Nb4Ir5Zn (P4/mmm)
functional: DFT (r2SCAN)
interband contribution to ε2 at 3 eV: 23
interband contribution to ε2 at 5 eV: 13

La₂IrSn (No. 63)
functional: DFT (r2SCAN)
interband contribution to ε2 at 0.5 eV: 51
interband contribution to ε2 at 0.75 eV: 40
interband contribution to ε2 at 1 eV: 27
interband contribution to ε2 at 1.25 eV: 25
interband contribution to ε2 at 1.5 eV: 17
interband contribution to ε2 at 2 eV: 13

Mg₆GaSn₅ (No. 10)
functional: DFT (r2SCAN)
interband contribution to ε2 at 0.5 eV: 66
interband contribution to ε2 at 0.75 eV: 29
interband contribution to ε2 at 1 eV: 11
interband contribution to ε2 at 1.25 eV: 5.9
interband contribution to ε2 at 1.5 eV: 4.0
interband contribution to ε2 at 2 eV: 16

MgPd₅P (No. 123)
functional: DFT (r2SCAN)
interband contribution to ε2 at 3 eV: 13
interband contribution to ε2 at 5 eV: 4.4

Re₂C (No. 194)
functional: DFT (r2SCAN)
interband contribution to ε2 at 3 eV: 20
interband contribution to ε2 at 5 eV: 19

Au6AlGe (I4/mmm)
functional: DFT (r2SCAN)
interband contribution to ε2 at 0.5 eV: 80
interband contribution to ε2 at 0.75 eV: 39
interband contribution to ε2 at 1 eV: 30
interband contribution to ε2 at 1.25 eV: 31
interband contribution to ε2 at 1.5 eV: 26
interband contribution to ε2 at 2 eV: 21

Sr2IrIn (Amm2)
functional: DFT (r2SCAN)
interband contribution to ε2 at 0.5 eV: 54
interband contribution to ε2 at 0.75 eV: 26
interband contribution to ε2 at 1 eV: 19
interband contribution to ε2 at 1.25 eV: 22
interband contribution to ε2 at 1.5 eV: 19
interband contribution to ε2 at 2 eV: 12

SrAs₂ (No. 62)
functional: r2SCAN+rVV10
interband contribution to ε2 at 3 eV: 11
interband contribution to ε2 at 5 eV: 11

CaPdGa2Si (Cmcm)
functional: DFT (r2SCAN)
interband contribution to ε2 at 0.5 eV: 23
interband contribution to ε2 at 0.75 eV: 37
interband contribution to ε2 at 1 eV: 39
interband contribution to ε2 at 1.25 eV: 26
interband contribution to ε2 at 1.5 eV: 22
interband contribution to ε2 at 2 eV: 18

Sc₄Ag₃Sn (No. 123)
functional: DFT (r2SCAN)
interband contribution to ε2 at 0.5 eV: 64
interband contribution to ε2 at 0.75 eV: 24
interband contribution to ε2 at 1 eV: 19
interband contribution to ε2 at 1.25 eV: 20
interband contribution to ε2 at 1.5 eV: 15
interband contribution to ε2 at 2 eV: 12

Au₂InAl (No. 166)
functional: DFT (r2SCAN)
interband contribution to ε2 at 0.5 eV: 108
interband contribution to ε2 at 0.75 eV: 60
interband contribution to ε2 at 1 eV: 38
interband contribution to ε2 at 1.25 eV: 29
interband contribution to ε2 at 1.5 eV: 31
interband contribution to ε2 at 2 eV: 20

Y₂Pt₄Ga₃Sn (No. 115)
functional: DFT (r2SCAN)
interband contribution to ε2 at 3 eV: 9.0
interband contribution to ε2 at 5 eV: 7.4

ThReI (R-3m)
functional: r2SCAN+rVV10
interband contribution to ε2 at 0.5 eV: 7.7
interband contribution to ε2 at 0.75 eV: 15
interband contribution to ε2 at 1 eV: 13
interband contribution to ε2 at 1.25 eV: 6.7
interband contribution to ε2 at 1.5 eV: 5.7
interband contribution to ε2 at 2 eV: 9.8

Ta3CuAl2C (Fd-3m)
functional: DFT (r2SCAN)
interband contribution to ε2 at 0.5 eV: 57
interband contribution to ε2 at 0.75 eV: 40
interband contribution to ε2 at 1 eV: 41
interband contribution to ε2 at 1.25 eV: 37
interband contribution to ε2 at 1.5 eV: 33
interband contribution to ε2 at 2 eV: 16

SrNiIn (C2/m)
functional: DFT (r2SCAN)
interband contribution to ε2 at 0.5 eV: 60
interband contribution to ε2 at 0.75 eV: 42
interband contribution to ε2 at 1 eV: 31
interband contribution to ε2 at 1.25 eV: 25
interband contribution to ε2 at 1.5 eV: 19
interband contribution to ε2 at 2 eV: 12

Zn3Ga3Al (P63/m)
functional: DFT (r2SCAN)
interband contribution to ε2 at 3 eV: 2.9
interband contribution to ε2 at 5 eV: 0.73

SrNi₂P₂ (No. 129)
functional: DFT (r2SCAN)
interband contribution to ε2 at 3 eV: 6.0
interband contribution to ε2 at 5 eV: 8.9

Ni₄GaGe₃ (No. 26)
functional: DFT (r2SCAN)
interband contribution to ε2 at 3 eV: 10
interband contribution to ε2 at 5 eV: 14

Zr₂Ti₃Al (No. 190)
functional: DFT (r2SCAN)
interband contribution to ε2 at 0.5 eV: 66
interband contribution to ε2 at 0.75 eV: 35
interband contribution to ε2 at 1 eV: 32
interband contribution to ε2 at 1.25 eV: 30
interband contribution to ε2 at 1.5 eV: 32
interband contribution to ε2 at 2 eV: 28

Mn3Co (Cmcm)
functional: DFT (r2SCAN)
interband contribution to ε2 at 3 eV: 20
interband contribution to ε2 at 5 eV: 7.4

FeRuP (No. 129)
functional: DFT (r2SCAN)
interband contribution to ε2 at 3 eV: 15
interband contribution to ε2 at 5 eV: 7.9

Na₅Sr₃ (No. 123)
functional: DFT (r2SCAN)
interband contribution to ε2 at 3 eV: 0.80
interband contribution to ε2 at 5 eV: 0.76

SrPd₄Sn₂ (No. 140)
functional: DFT (r2SCAN)
interband contribution to ε2 at 3 eV: 8.5
interband contribution to ε2 at 5 eV: 5.3

η-TiNi3 (P63/mmc)
functional: DFT (r2SCAN)
interband contribution to ε2 at 0.5 eV: 15
interband contribution to ε2 at 0.75 eV: 28
interband contribution to ε2 at 1 eV: 35
interband contribution to ε2 at 1.25 eV: 47
interband contribution to ε2 at 1.5 eV: 45
interband contribution to ε2 at 2 eV: 53

Sc₂CuGa₃ (No. 25)
functional: DFT (r2SCAN)
interband contribution to ε2 at 0.5 eV: 39
interband contribution to ε2 at 0.75 eV: 29
interband contribution to ε2 at 1 eV: 23
interband contribution to ε2 at 1.25 eV: 25
interband contribution to ε2 at 1.5 eV: 20
interband contribution to ε2 at 2 eV: 18

LaAuCd (P-62m)
functional: DFT (r2SCAN)
interband contribution to ε2 at 3 eV: 8.3
interband contribution to ε2 at 5 eV: 7.4

Cu8AlSi2 (Immm)
functional: DFT (r2SCAN)
interband contribution to ε2 at 0.5 eV: 69
interband contribution to ε2 at 0.75 eV: 42
interband contribution to ε2 at 1 eV: 42
interband contribution to ε2 at 1.25 eV: 32
interband contribution to ε2 at 1.5 eV: 20
interband contribution to ε2 at 2 eV: 11

BaAu₂In₅ (No. 12)
functional: DFT (r2SCAN)
interband contribution to ε2 at 3 eV: 12
interband contribution to ε2 at 5 eV: 3.3

Sc4RhPdGa2 (R-3m)
functional: DFT (r2SCAN)
interband contribution to ε2 at 3 eV: 12
interband contribution to ε2 at 5 eV: 12

V2MoCr2 (R-3m)
functional: DFT (r2SCAN)
interband contribution to ε2 at 0.5 eV: 113
interband contribution to ε2 at 0.75 eV: 53
interband contribution to ε2 at 1 eV: 47
interband contribution to ε2 at 1.25 eV: 38
interband contribution to ε2 at 1.5 eV: 29
interband contribution to ε2 at 2 eV: 33

Ti₃GeN (No. 63)
functional: DFT (r2SCAN)
interband contribution to ε2 at 0.5 eV: 55
interband contribution to ε2 at 0.75 eV: 36
interband contribution to ε2 at 1 eV: 31
interband contribution to ε2 at 1.25 eV: 27
interband contribution to ε2 at 1.5 eV: 24
interband contribution to ε2 at 2 eV: 17

RbMo₃S₃ (No. 176)
functional: DFT (r2SCAN)
interband contribution to ε2 at 3 eV: 14
interband contribution to ε2 at 5 eV: 7.6